HSEsol gives Zr2MnS4 (space group #227) (spins ferromagnetic) a magnetic moment of 0.66 μB/atom.